compound, symmetry, theory, net magnetization [μ_B/atom]
orthorhombic zirconium arsenide (ZrAs₂), "Pnma, orthorhombic", r2SCAN+rVV10, 0.00